Simulation summary

Crystal & Case & Method & Remark & Result \\
\hline
self-trapped holes (a peroxide at charge +2) in amorphous In-Ga oxide (In:Ga = 1:2) & on atoms within a few Å of an O site at the top of the valence band, originally bonded to Ga at 1.95 Å, In at 2.14 Å, In at 2.23 Å & HSE06 & a learned potential made the glass; not checked against measurements, and a related check on crystals missed; a single hole may be bound too weakly; one site in one model & effective correlation energy U_eff -0.48 eV \\
SnF4(001) & reaction Sn* + 4 F* + SiI4(g) → Sn vacancy + SnF3I(g) + SiFI3(g) at a top Sn atom (originally bonded to 6 F), 1.65 nm² cell & rev-vdW-DF2//r²SCAN+rVV10 & r2SCAN+rVV10 missed its lab check on which materials etch & overall reaction energy per atom removed 2.02 eV \\